DFT-PBEsol predicts that GaB3P4 [P-43m, no. 215] has a Vickers hardness (empirical estimate) of 16.98 GPa, a longitudinal speed of sound in a polycrystal of 9.120 km/s, a transverse speed of sound in a polycrystal of 5.687 km/s and an elastic Debye temperature of 783.5 K.